{"compound": "rhombohedral La8SiBi3Te4", "space_group": "No. 166", "method": "r2SCAN+rVV10", "real dielectric function ε1(633 nm)": 8.4, "imaginary relative permittivity (2nk) at 633 nm": 6.9}
{"compound": "hexagonal Ta2ZnC", "space_group": "No. 194", "method": "r2SCAN meta-GGA", "real dielectric function ε1(633 nm)": 4.2, "imaginary relative permittivity (2nk) at 633 nm": 22}
{"compound": "monoclinic Hf2PtAu6", "space_group": "No. 12", "method": "r2SCAN meta-GGA", "real dielectric function ε1(633 nm)": 4.0, "imaginary relative permittivity (2nk) at 633 nm": 22}
{"compound": "MgV6Ge6", "space_group": "P6/mmm", "method": "r2SCAN meta-GGA", "real dielectric function ε1(633 nm)": 5.8, "imaginary relative permittivity (2nk) at 633 nm": 18}